LuBr2Cl (C2/m) by r2SCAN+rVV10 → exfoliation energy per unit area 9.9 meV/Å², exfoliation energy per atom 50 meV/atom, exfoliation energy E_exf referenced to a more stable stacking sequence 10.3 meV/Å², monolayer ionization potential 7.84 eV
VSiTe3 (P-1) by r2SCAN+rVV10 → exfoliation energy per unit area 19.7 meV/Å², exfoliation energy per atom 80 meV/atom, monolayer ionization potential 5.32 eV
OsOBrCl (Imm2) by r2SCAN+rVV10 → exfoliation energy per unit area 19.3 meV/Å², exfoliation energy per atom 66 meV/atom, vacuum level difference between the two sides of the monolayer 0.57 eV, overall nucleus-to-nucleus thickness of the 2D sheet 3.31 Å
MgHfSe3 (Cmc21) by r2SCAN+rVV10 → exfoliation energy per unit area 15.7 meV/Å², exfoliation energy per atom 40 meV/atom, exfoliation energy E_exf referenced to a more stable stacking sequence 16.5 meV/Å², monolayer ionization potential 6.63 eV
Ca7Bi3O2 (Cmmm) by r2SCAN+rVV10 → exfoliation energy per unit area 36.2 meV/Å², exfoliation energy per atom 68 meV/atom, monolayer DOS at EF 0.26 per eV per atom, monolayer work function 2.23 eV, overall nucleus-to-nucleus thickness of the 2D sheet 10.21 Å
CaHAsO4·H2O (Pbcn) by r2SCAN+rVV10 → exfoliation energy per unit area 27.0 meV/Å², exfoliation energy per atom 37 meV/atom, E_exf (unrelaxed layer) 35.9 meV/Å², monolayer ionization potential 8.41 eV
Ba2RhIn (Cm) by r2SCAN+rVV10 → exfoliation energy per unit area 30.7 meV/Å², exfoliation energy per atom 143 meV/atom, monolayer DOS at EF 1.04 per eV per atom, monolayer work function 2.40 eV, net moment μ_net of the free-standing layer 0.69 μB per formula unit
Ba8Pd3Ag (R-3m) by r2SCAN+rVV10 → exfoliation energy per unit area 33.3 meV/Å², exfoliation energy per atom 208 meV/atom, monolayer DOS at EF 0.96 per eV per atom, monolayer work function 2.38 eV, overall nucleus-to-nucleus thickness of the 2D sheet 3.35 Å
LuBr3 (R-3) by r2SCAN+rVV10 → exfoliation energy per unit area 11.0 meV/Å², exfoliation energy per atom 57 meV/atom, monolayer ionization potential 7.73 eV, 1L electron affinity 3.00 eV
SrV2O2F8 (C2/m) by r2SCAN+rVV10 → exfoliation energy per unit area 13.2 meV/Å², exfoliation energy per atom 29 meV/atom, monolayer ionization potential 10.17 eV, 1L electron affinity 6.29 eV, overall nucleus-to-nucleus thickness of the 2D sheet 6.29 Å
MnIn2Cl2F2 (C2/m) by r2SCAN+U+rVV10 → exfoliation energy per unit area 16.8 meV/Å², exfoliation energy per atom 54 meV/atom, monolayer ionization potential 5.94 eV, 1L electron affinity 3.07 eV
C22H28MnN4O6 (P-1) by r2SCAN+rVV10 → exfoliation energy per unit area 18.2 meV/Å², exfoliation energy per atom 32 meV/atom, monolayer ionization potential 3.59 eV, 1L electron affinity 1.85 eV, net moment μ_net of the free-standing layer 5 μB per formula unit